Calculated properties

Crystal	Symmetry	System	Functional	Work function φ [eV]
tetragonal V3Si2(100) surface	P4/mbm, no. 127	film thickness 12.6 Å	DFT-LDA	4.4